DFT results

Formula  Space group  Case  Theory  Energy of formation [eV]
barium scandium lead oxide (Ba2ScPbO6)  Fm-3m  neutral hydrogen in an interstitial position (H_{i}), 40-site supercell, all Δμ = 0 relative to the elemental phases  PET-OMAD-S (machine-learned potential)  -2.26